Calculated properties

r2SCAN ΔSCF on r2SCAN+rVV10 geometries run on hydroxylated α-cristobalite SiO2(101) (single silanols, 4.9 OH/nm²), C atom (in C4H10GaO3; bonded to 2 H, C and Ga; one of 2 alike) of the adsorbed product of the step O-GaEt2* + O3 → O-GaEt(CH2CH2-OOOH)* (earlier: GaEt3 binds at O-H and loses Et as C2H6), surface coverage 0.61 nm⁻² (remark: its lab check passed, but had no case like this; the product may have lower forms) finished: E_B(C 1s) (adsorbate-free surface E_vac = 0, calibrated to one experimental line) = 289.39 eV
r2SCAN ΔSCF on r2SCAN+rVV10 geometries run on amorphous HfO2 with 6.7 F atoms/nm², C atom (bonded to 3 H and C; one of 2 alike) of intact adsorbed acetylacetone (enol), surface coverage 0.84 nm⁻² (remark: its lab check passed, but had no case like this; one small patch, and a learned potential made the glass; the surface is metastable, as it has a lower form) finished: E_B(C 1s) (adsorbate-free surface E_vac = 0, calibrated to one experimental line) = 291.51 eV
HSE06 ΔSCF on r2SCAN+rVV10 geometries run on Si(100)-(2×1), with one Cl on each dimer atom, C atom (in C4H11N; bonded to 3 C and N) of reacted tBuNH2 (bonded to the surface, from which Cl came loose), coverage 0.85 per nm² (remark: other products may be lower) finished: E_B(C 1s) (adsorbate-free surface E_vac = 0, calibrated to one experimental line) = 292.20 eV
HSE06 ΔSCF on r2SCAN+rVV10 geometries run on (0001)-oriented α-Al2O3 with its surface hydroxylated to 15.3 bridging OH per nm², C atom (in C4H10AlO4; bonded to H, O and 2 C) of the adsorbed product of the step O-AlMe(OiPr)* + O3 → O-Al(OiPr)(OOOMe)* (earlier: AlMe2(OiPr) monomer binds at O-H and loses Me as CH4), surface coverage 0.73 nm⁻² (remark: its lab check passed, but had no case like this; the product may have lower forms) finished: E_B(C 1s) (adsorbate-free surface E_vac = 0, calibrated to one experimental line) = 290.20 eV